DFT results

At the r²SCAN+rVV10 level, a short-circuited capacitor of tetragonal P4mm PbTiO3(001) with Co-terminated CoAl(001) electrodes (16 cation-plane slab terminated by TiO2 at the bottom and PbO at the top, CoAl electrodes (CsCl structure type) strained in-plane to the film, abrupt interfaces, single domain, P down (toward the bottom interface)) (remark: not checked against measurements; sensitive to spin; carriers spilled into the film in r2SCAN+rVV10, so barriers and fields reflect a pinned band edge, not the interface) shows a D at the film center of 75.9 μC/cm2.